{"formula": "K3TeF", "sg": "Pm-3m", "xc": "SCAN", "average volume per atom [A^3/atom]": 28.6}
{"formula": "Hf2CN4", "sg": "P-3m1", "xc": "SCAN+rVV10", "average volume per atom [A^3/atom]": 12.0}
{"formula": "tin scandium telluride (SnSc2Te4)", "sg": "R3m", "xc": "rev-vdW-DF2", "average volume per atom [A^3/atom]": 30.4}
{"formula": "ZrPd8 intermetallic", "sg": "I4/mmm", "xc": "PET-MAD-S 1.6 (machine-learned potential)", "average volume per atom [A^3/atom]": 15.6}